DFT-PBEsol predicts that ordered GaSe0.25S0.75 (Cmmm) has an atomic volume of 18.1 Å³/atom.